DFT results

GeHf<sub>3</sub>O (Cmcm), uniaxial strain ε = +2.4% along [100] by PBEsol => optical reflectivity at a wavelength of 589 nm 49.31 %, refractive index at 589 nm 3.133, refractive index at 193 nm 1.787, imaginary refractive index (193 nm) 1.938
CoRu<sub>7</sub> (Fm-3m) by optB88-vdW => DOS near E<sub>F</sub> (about ±0.2 eV) 1.060 states/eV per atom
N<sub>4</sub>RuZr<sub>4</sub> (I4/m) by PET-OMAD-S (machine-learned potential) => volume per atom 12.4 Å³ per atom
WMo3VC5 (Amm2), +2% uniaxial strain along [001] by r2SCAN => volume per atom 10.3 Å³ per atom
BeCdO<sub>4</sub>Si (I-4) by HSE06 => volume per atom 11.4 Å³ per atom
Al<sub>5</sub>NiRhRu<sub>3</sub> (P4mm) by r²SCAN+rVV10 => volume per atom 12.9 Å³ per atom
scandium(III) chloride (Pmmn), constrained to the YCl<sub>3</sub> lattice by rev-vdW-DF2 => lowest photon energy hν with α ≥ 10 μm⁻¹ 3.490 eV, optical reflectivity at a wavelength of 589 nm 13.55 %, refractive index at 589 nm 2.165, imaginary refractive index (589 nm) 0.000, refractive index at 193 nm 1.457, imaginary refractive index (193 nm) 1.097
V6W (R-3) by PBEsol => volume per atom 13.5 Å³ per atom
CdCu<sub>4</sub>Ge<sub>2</sub>S<sub>2</sub>Se<sub>6</sub>Zn (Cm), 3 GPa by HSE06 => maximum first-shell bond length around zinc 2.490 Å, relative change in volume ΔV/V<sub>0</sub> -4.158 %
Ti7AlN2 (Fm-3m) by PBEsol => DOS near E<sub>F</sub> (about ±0.2 eV) 0.994 states/eV per atom, arithmetic mean of the Voigt and Reuss shear moduli 82.62 GPa, polycrystalline Young's modulus (Hill) 214.0 GPa, elastic stiffness constant C<sub>11</sub> 284.8 GPa, elastic stiffness constant C<sub>12</sub> 118.4 GPa, elastic stiffness constant C<sub>44</sub> 82.26 GPa
WTi2IrO8 (Cmm2), at 20 GPa by PBEsol => volume per atom 10.0 Å³ per atom
C<sub>12</sub>F<sub>8</sub>N<sub>4</sub>O<sub>2</sub> (C2/m) by MGGAC (remark: doubtful) => m<sub>h</sub>* (harmonic average over directions) 4.943 mₑ